Task: estimate the r²SCAN+rVV10 result for Pca2₁ Hf$_{0.5}$Zr$_{0.5}$O$_{2}$ with 6.25% Si on the cation sites ((001) epitaxial film, -3% biaxial strain, alloy modeled by one Hf$_{15}$Zr$_{15}$Si$_{2}$O$_{64}$ SQS).
Answer: mean Bader charge of Si 3.29 e, mean Bader charge of Hf 2.72 e, mean Bader charge of Zr 2.69 e and mean Bader charge of O -1.37 e

Task: estimate the r²SCAN+rVV10 result for tetragonal (P42/nmc) ZrO2 with Si on 6.25% of the cation sites, with the dopants filling adjacent cation planes in turn, normal to the polar phase's b axis (stress-free, Zr30Si2O64 cell).
Answer: mean Bader charge of Si 3.31 e, mean Bader charge of Zr 2.70 e and mean Bader charge of O -1.37 e

Q: What does r²SCAN+rVV10 give for silicon-doped o-HfO$_{2}$ (Pbcn), dopant content 6.25% of cation sites (no applied stress, one SQS realization with cell contents Hf$_{30}$Si$_{2}$O$_{64}$)?
A: The mean Bader charge of Si is 3.31 e, the mean Bader charge of Hf is 2.74 e and the mean Bader charge of O is -1.39 e.

Task: estimate the r²SCAN+rVV10 result for Si-doped tetragonal Hf$_{0.5}$Zr$_{0.5}$O$_{2}$ (P42/nmc) with 9.38% of the cation sites substituted (no applied stress, one SQS realization with cell contents Zr$_{15}$Hf$_{14}$Si$_{3}$O$_{64}$) (remark: the tetragonal cell is distorted, and is tetragonal only on average).
Answer: mean Bader charge of Si 3.31 e, mean Bader charge of Hf 2.74 e, mean Bader charge of Zr 2.70 e and mean Bader charge of O -1.39 e

Q: What does r²SCAN+rVV10 give for antipolar Pbca-HfO$_{2}$ with 12.5% Si on the cation sublattice and sequential dopant filling of adjacent (010) cation planes (indexed in the polar cell) (unstrained Hf$_{28}$Si$_{4}$O$_{64}$ supercell)?
A: The mean Bader charge of Si is 3.29 e, the mean Bader charge of Hf is 2.73 e and the mean Bader charge of O is -1.40 e.

Q: What does r²SCAN give for amorphous Ta75Si25 (without spin) (remark: a learned potential made the glass)?
A: The mean Bader charge of Si is -1.31 e and the mean Bader charge of Ta is 0.44 e.

Task: estimate the r²SCAN+rVV10 result for tetragonal (P42/nmc) ZrO$_{2}$ with Si on 12.5% of the cation sites, the dopants occupying adjacent cation planes in turn, normal to the b axis of the polar phase (unstrained Zr$_{28}$Si$_{4}$O$_{64}$ supercell).
Answer: mean Bader charge of Si 3.31 e, mean Bader charge of Zr 2.70 e and mean Bader charge of O -1.39 e

Task: estimate the r²SCAN+rVV10 result for polar o-phase HfO$_{2}$ with Si replacing 6.25% of the cations plane by plane, in adjacent cation planes normal to its b axis (unstrained Hf$_{30}$Si$_{2}$O$_{64}$ supercell).
Answer: mean Bader charge of Si 3.29 e, mean Bader charge of Hf 2.73 e and mean Bader charge of O -1.38 e

Q: What does r²SCAN+rVV10 give for Si-doped tetragonal Hf$_{0.5}$Zr$_{0.5}$O$_{2}$ (P42/nmc) with 18.8% of the cation sites substituted (no applied stress, one SQS realization with cell contents Hf$_{13}$Zr$_{13}$Si$_{6}$O$_{64}$) (remark: the tetragonal cell is distorted, and is tetragonal only on average)?
A: The mean Bader charge of Si is 3.31 e, the mean Bader charge of Hf is 2.73 e, the mean Bader charge of Zr is 2.69 e and the mean Bader charge of O is -1.41 e.

Q: What does r²SCAN+rVV10 give for polar orthorhombic (Pca21) HfO2 with Si on 6.25% of the cation sites and uncompensated vacancies on 3.12% of the O sites (stress-free, one quasi-random Hf30Si2O62 cell)?
A: The mean Bader charge of Si is 3.31 e, the mean Bader charge of Hf is 2.65 e and the mean Bader charge of O is -1.39 e.

Task: estimate the r²SCAN+rVV10 result for Hf$_{0.5}$Zr$_{0.5}$O$_{2}$:Si (polar orthorhombic, Pca2_1) with Si on 3.12% of cation sites and 1.56% of O sites vacant, the vacancies uncompensated (no applied stress, one SQS realization with cell contents Zr$_{16}$Hf$_{15}$SiO$_{63}$).
Answer: mean Bader charge of Si 1.86 e, mean Bader charge of Hf 2.73 e, mean Bader charge of Zr 2.69 e and mean Bader charge of O -1.36 e